Calculated properties

PET-OMat-S (machine-learned potential) run on Cr2BrCl5, sheet finished: ΔEf = -1.29 eV atom⁻¹
DFT (LDA) run on GeSc₂SeS₃ (space group Imm2) (remark: doubtful: it includes the strain energy of another functional's geometry) finished: ΔEf = -1.41 eV atom⁻¹
DFT-PBE run on ZnCdO₂ (space group P3m1) finished: ΔEf = -1.18 eV atom⁻¹
DFT-PBEsol run on Rb₄PCl (space group Pmn2₁) finished: ΔEf = -0.76 eV atom⁻¹